Calculated properties

C10H10AgBF4N4S [P21212] by r2SCAN+rVV10 -> electron mass (along a) 2.4 m_e, electron mass (along b) 21 m_e